the study of doping limits (r2SCAN, against HSE06's band edges) run on SrGeO3 (space group Pm-3m) finished: n-type doping limit below the CBM = -1.69 eV, p-type pinning energy relative to the VBM = 0.94 eV, lower of the two doping limits, each measured into the gap from its band edge = -1.69 eV
r2SCAN run on PtTi₃C (space group R3̄c) finished: V/N = 14.2 Å³/atom
r2SCAN run on NbCu₃Se₂S₂ (space group Cmm2) finished: calculated density = 4.85 g/cc, E_hull (compound itself excluded from the hull) = -1 meV per atom, energy of cohesion = 4.30 eV/atom
r2SCAN run on Al₂Ni₃Ca (space group Cmmm), (100)-oriented surface, no spin finished: specific surface energy = 1.53 J m-2
PET-MAD, on structures that it relaxed and DFT didn't run on TiCrLaCaO₆ (space group Pc), (010)-oriented surface (remark: on (010), C next to Cr, H to O) finished: co-adsorption energy of neighbouring CH₄ fragments from a machine-learning interatomic potential at its own optimised geometries = 0.36 eV
r2SCAN run on ZrKS₂ (space group R3̄m) finished: calculated density = 3.59 g/cc, E_hull (compound itself excluded from the hull) = 2 meV per atom, energy of cohesion = 4.86 eV/atom, electronic density of states at the Fermi level N(E_F) = 0.41 per eV per atom
HSE06 run on perovskite TiSmO₃ finished: V/N = 11.9 Å³/atom
band alignment in G0W0 (on r2SCAN's bands) run on tin thiohypodiphosphate (space group R3̄), (0001)-oriented surface finished: IP (G0W0) = 6.56 eV, E_vac − E_CBM (G0W0, most stable face) = 4.17 eV
PBE0 run on CuCaBa₄Si₈B₄O₂₈ (space group Fmm2) finished: calculated minimum direct energy gap = 5.23 eV, calculated density = 3.74 g/cc, E_hull (compound itself excluded from the hull) = 3 meV per atom
r2SCAN run on Ba₂PI (space group R3̄m) finished: net magnetic moment μ = 0.00 μ_B/atom
the study of doping limits (r2SCAN, against HSE06's band edges) run on α-zinc pyrovanadate (space group C2/c) finished: n-type doping limit below the CBM = -0.03 eV, p-type pinning energy relative to the VBM = 1.47 eV, lower of the two doping limits, each measured into the gap from its band edge = -0.03 eV
r2SCAN+rVV10 run on PtICl (space group R3̄m), (101̄0)-oriented surface finished: specific surface energy = 0.17 J m-2
r2SCAN run on In7AlP8 (space group F-43m), (311) surface finished: specific surface energy = 0.95 J m-2
r2SCAN+rVV10 run on SnTe₅ (space group P3̄m1), (011̄1)-oriented surface finished: specific surface energy = 0.34 J m-2
HSE06 run on Sn₂Te₅ (space group C2/m) finished: calculated band gap = 0.77 eV
r2SCAN+rVV10 run on Nd₂BaS₄ (space group Pnma), (001)-oriented surface (remark: 4f levels left out) finished: ionisation energy = 6.01 eV